DFT results

Q: What does PET-MAD-S 1.6 (machine-learned potential) give for In5N2P2As in R3m, #160 (+2.4% biaxial strain in the (0001) plane)?
A: The energy difference ΔE with respect to the unstrained lattice is 10.89 meV per atom and the mean in-plane normal stress in the tension-positive convention is 3.271 GPa.

Task: estimate the MS1 result for Ca2PF in Pmmn, #59 (+1% biaxial strain in the (001) plane).
Answer: energy difference ΔE with respect to the unstrained lattice 1.387 meV per atom and mean in-plane normal stress in the tension-positive convention 1.106 GPa

Q: What does PET-OMat-S (machine-learned potential) give for Ta5Cr in C2/m, #12 (-2% uniaxial strain along [001])?
A: The energy difference ΔE with respect to the unstrained lattice is 2.778 meV per atom and the uniaxial stress (tension positive) is -2.577 GPa.

Task: estimate the SevenNet-l3i5 (machine-learned potential) result for Zn2Ga3AlO8 in R-3m, #166 (+3% biaxial strain in the (0001) plane, other dimensions held).
Answer: energy difference ΔE with respect to the unstrained lattice 23.31 meV per atom and mean in-plane normal stress in the tension-positive convention 11.05 GPa

Task: estimate the r2SCAN meta-GGA result for Mg3Zn3S2Te3Se in Cm, #8 (+1% uniaxial strain along [010]).
Answer: energy difference ΔE with respect to the unstrained lattice 0.492 meV per atom and uniaxial stress (tension positive) 0.591 GPa

Task: estimate the r2SCAN meta-GGA result for NaRa2O6Br in Fm-3m (-0.5% biaxial strain in the (001) plane).
Answer: energy difference ΔE with respect to the unstrained lattice 0.348 meV per atom and mean in-plane normal stress in the tension-positive convention -0.765 GPa

Q: What does Vashishta (force field) give for 8H-SiC in P63mc (+3% uniaxial strain along [0001], other dimensions held)?
A: The energy difference ΔE with respect to the unstrained lattice is 11.51 meV per atom and the uniaxial stress (tension positive) is 11.44 GPa.

Task: estimate the vdW-DF-cx result for BeHg3S2Se2 in Fmm2, #42 (+2% biaxial strain in the (001) plane, other dimensions held).
Answer: energy difference ΔE with respect to the unstrained lattice 6.929 meV per atom and mean in-plane normal stress in the tension-positive convention 2.306 GPa

Q: What does r2SCAN meta-GGA give for cubic gallium(III) nitride (-1.2% biaxial strain in the (110) plane)?
A: The energy difference ΔE with respect to the unstrained lattice is 4.419 meV per atom and the mean in-plane normal stress in the tension-positive convention is -5.244 GPa.

Q: What does BEEF-vdW give for In3AlAs2Sb2 in Cmm2 (-1% uniaxial strain along [010])?
A: The energy difference ΔE with respect to the unstrained lattice is 0.654 meV per atom and the uniaxial stress (tension positive) is -0.621 GPa.

Q: What does PET-OMAD-S (machine-learned potential) give for CsRbV2N4 in F-43m, #216 (+2% uniaxial strain along [110], other dimensions held)?
A: The energy difference ΔE with respect to the unstrained lattice is 3.601 meV per atom and the uniaxial stress (tension positive) is 3.282 GPa.

Task: estimate the r2SCAN+SOC result for KTaAs2 in I-42d, #122 (+1.6% biaxial strain in the (001) plane, other dimensions held).
Answer: energy difference ΔE with respect to the unstrained lattice 3.277 meV per atom and mean in-plane normal stress in the tension-positive convention 0.928 GPa